Crystal; Space group; System; Method; Remark; Result
a single Ru adatom on Mo(110) with Pb in a quarter of its top layer; -; -; transition-state theory on r2SCAN+rVV10; "not checked against measurements; the adatom is metastable, as it's lower once it enters or rearranges the surface; the added element's arrangement is assumed"; "rate per path of hopping in the easiest direction (25 °C) 7.4e-11 s⁻¹; rate per path of hopping in the easiest direction (100 °C) 2.2e-06 s⁻¹; rate per path of hopping in the easiest direction (250 °C) 0.26 s⁻¹; rate per path of hopping in the easiest direction (400 °C) 170 s⁻¹"
Σ67 (972)[-111] symmetric tilt grain boundary in fcc Ir; -; -; r²SCAN; this method missed its lab check; "grain boundary energy 1.928 J/m²; excess volume per area 0.39 Å"
gaseous InBr3(SMe2); -; name: tribromo(dimethyl sulfide)indium; r2SCAN-D4//ωB97X-D3(BJ); not checked against measurements; "vertical ionization energy 9.26 eV; vertical electron affinity 0.45 eV; adiabatic electron affinity 1.73 eV; anion vertical detachment energy 2.67 eV"
an extra Ru atom in amorphous HfAl2O5; -; mean over cells' lowest sites; HSE06 on r2SCAN geometries; "not checked against measurements; a learned potential made the glass"; "transition level above valence band (+4/+3) 1.30 eV; transition level above valence band (+3/+2) 2.05 eV; transition level above valence band (+2/0) 3.75 eV; transition level above valence band (0/-1) 4.32 eV"
atomic C on the Co/Si-terminated CoSi(100) surface; -; 1.3 C atoms/nm², most stable site; rev-vdW-DF2; -; "height of C above the clean surface's top atoms -0.12 Å; distance from C to the nearest Si 1.81 Å; distance from C to the nearest Co 1.96 Å; Bader charge of C -1.77 e"
clean Co(0001) surface; -; "O atom (bonded to 3 Co of the surface; one of 2 alike) of reacted O2 (split into 2 × O (on Co)), coverage 1.19 per nm²"; r2SCAN on r2SCAN+rVV10 geometries; other products may be lower; "Bader charge of O (ground state) -0.96 e; Bader charge of O (with the core hole, counting its charge) -0.70 e; local spin moment of O (ground state) 0.20 μB; local spin moment of O (with the core hole) 0.10 μB; adsorbate's gain of Bader electrons with the core hole (which overstates the charge transfer) 0.75"
clean W(110) surface; -; "reaction HfCp(NMe2)3 → Hf(C5H5)(NMe2)2* + NMe2* (HfCp(NMe2)3 = (cyclopentadienyl)tris(dimethylamido)hafnium) at a full inhibitor layer of butanethiol (bound by BuSH → C4H9* + S* + ½ H2; 2.7 per nm²), 1.48 nm² cell"; r2SCAN+rVV10; "not checked against measurements; an unconfirmed saddle; the inhibitors move aside, over an unknown barrier"; "transition-state energy (relative to the separated reactants) 1.32 eV; activation barrier (from the adsorbed state) 2.24 eV; shift of the transition-state energy by the inhibitor (inhibited less uninhibited surface, each at its best site) 4.29 eV"
amorphous In-Ga-Zn-O (In:Ga:Zn = 3:1:2); -; "O atom (neighbours Zn at 1.97 Å (which has 5 O), In at 2.10 Å (5 O), In at 2.18 Å (5 O), In at 2.27 Å (5 O); 2.55 Å from the defect) at an O vacancy holding one H (charge +1; as H on metal; the missing O was bonded to 4 In; nearest metals In at 2.1 Å, In at 2.3 Å, In at 2.3 Å, In at 2.5 Å and Ga at 3.5 Å)"; HSE06 ΔSCF on r2SCAN geometries; "not checked against measurements; a learned potential made the glass; without the cell's charged background, about 0.2 eV higher per unit of positive charge"; core-level O 1s binding-energy shift (relative to its element's mean in the defect-free film) 0.15 eV
C₂H₅(a) → CH₃(a) + CH₂(a) at the Si-terminated NiSi₂(111) surface; -; -; r2SCAN+rVV10//rev-vdW-DF2; the same calculation in rev-vdW-DF2 missed its lab check; activation barrier from the adsorbed reactant 2.78 eV
a-Si₃N₄ slab terminated by NH₂ (4.3 nm⁻²) and NH (4.3 nm⁻²); -; "reaction N-H* + Ru(tmm)(CO)3 → N-Ru(CO)3(tmm·H)* (Ru(tmm)(CO)3 = tricarbonyl(trimethylenemethane)ruthenium) at a full inhibitor layer of HCOOH (bound by HCOOH + NH2* → CHO2* + NH3; 4.3 per nm²), 1.16 nm² cell, gas at 10 Pa"; transition-state theory on HSE06-D3(BJ)//r2SCAN+rVV10; "not checked against measurements; from a constrained structure, not a true saddle; its edge-sharing tetrahedra may be unusually reactive; one patch of a glass that a learned potential made; the product can fall back, so it assumes a further step that takes 1 s; the slab has a lower form; the true top may be higher; with estimated vibrations"; "log10 of the net rate per site in s⁻¹, ignoring competing reactions (150 °C) -12.0; log10 of the net rate per site in s⁻¹, ignoring competing reactions (250 °C) -12.2; log10 of the net rate per site in s⁻¹, ignoring competing reactions (350 °C) -12.4"
bare Cu2O(111); -; ordered monolayer of the carboxylic acid C19H38O2 (R-COOH → RCOO* + H*, R = octadecyl, H* on a surface anion), 3.23 molecules per nm², 1 per cell; BEEF-vdW on rev-vdW-DF2 geometries; "this kind of calculation missed its lab check; such changes were mostly too negative; a non-stoichiometric surface may be more stable; protons moved, so the layer isn't quite the equation's product; includes a rearrangement of the surface"; change in work function on coating (the step in the vacuum level, with no band bending) -1.30 eV
isolated neutral B–Mo atom pair; -; lowest electronic state found, relative to the separate atoms; scalar-relativistic MP2; not checked against measurements; "interaction energy (0.4 Å apart) 864.3 eV; interaction energy (0.45 Å apart) 623.9 eV; interaction energy (0.5 Å apart) 461.8 eV; interaction energy (0.6 Å apart) 267.6 eV; interaction energy (0.7 Å apart) 159.8 eV; interaction energy (0.8 Å apart) 95.12 eV"
Ga vacancy near the interface of Al2O3 on GaN(0001); -; 0.8 Å into the GaN from interface 1, the Ga face, (0001), of GaN against Al2O3, at a site bonded to 3 N + 1 O; HSE06; "one site in one model; shallow levels aren't counted; the defect moves or rebonds away from this site; includes a wider rearrangement of the stack"; "stable charge with the Fermi level at the VBM of GaN 4 e; stable charge with the Fermi level at the CBM of GaN -3 e"
methylated amorphous SiO2 (a model of SiOCH), with 2.8 Si-CH3 and 1.4 OH per nm²; -; SiH3Cl adsorbed, 1.45 nm² cell, gas at 10 Pa; transition-state theory on HSE06-D3(BJ)//r2SCAN+rVV10; "not checked against measurements; one patch of a glass that a learned potential made; the slab may have a lower form"; log10 of the equilibrium fractional coverage by the intact molecule, ignoring reactions (250 °C) -6.6
organosilicate glass (SiCOH) with one methyl group to each Si (modelled as Si22C22O33H66); -; reaction Si-O + HBr → Si-Br + H-O of one molecule with one Si-O bond, at one 1.63 Å bond picked as typical, with the attacked Si bonded to 3 O and 1 C, and the leaving O to 2 Si at an angle of 133° to the bond; transition-state theory on r2SCAN+rVV10; "not checked against measurements; the glass is a bond-switching model; rough, as the saddle's unstable mode wasn't resolved; no tunnelling or back reaction"; log10 of the prefactor in s⁻¹ (including the zero-point term, 900 °C) 11.3
α-Al2O3; R-3c; vacancy of O, charge -1, spin 1/2, about C1 symmetry, nucleus: Al with 3 O at 1.92 to 2.03 Å, 2.68 Å from the atom with the most spin; r2SCAN on HSE06 geometries; "this charge is never the stable one; the isotropic part lacks core polarization"; "isotropic ²⁷Al hyperfine coupling a 11.6 MHz; axial ²⁷Al hyperfine coupling b (A∥ = a + 2b) 26.0 MHz"